Calculated properties

crystal & symmetry & system & method & DOS near E$_F$ (about ±0.4 eV) [states/eV per atom] \\
\hline
Sr$_2$MgGa$_3$Sn$_4$ & C222 & neutral Ga monovacancy (5-fold site), supercell of 30 atoms & PBEsol & 0.421 \\
kotulskite (PdTe) & P63/mmc & Zr substituting for Pd, 1 in 16 & r2SCAN & 0.543 \\
Sr$_3$Nb$_4$O$_{12}$ & Im$\bar{3}$ & W on the Nb site, site fraction 1/8 & LDA & 0.195 \\
Ti$_2$CrIr & P4/mmm & - & HSE06 & 0.666 \\
Ag$_3$Cu$_3$Al & R3m & In on the Ag site (site 3 of 3), site fraction 1/12 & LDA & 0.291 \\
Zr4FeGa & P4/mcc & - & HSE06 & 0.805 \\
Pd$_6$AgSb & P4/mmm & Li on the Ag site, site fraction 1/4 & HSE06 & 0.500 \\
TaSiTe & P4/nmm & - & r2SCAN+rVV10 & 0.407 \\
rock-salt HfN & Fm-3m & Pd substituting for Hf, 1 in 16 & optB86b-vdW & 0.293 \\
Sr$_3$ScTa$_2$O$_9$ & P$\bar{3}$m1 & Ba on the Sr site (site 2 of 2), site fraction 1/6 & r2SCAN & 0.190 \\
Hf2InN & P63/mmc & - & r2SCAN & 0.334 \\
Ba$_2$Ag$_3$Al$_4$Sn & C222 & - & MS1 & 0.525 \\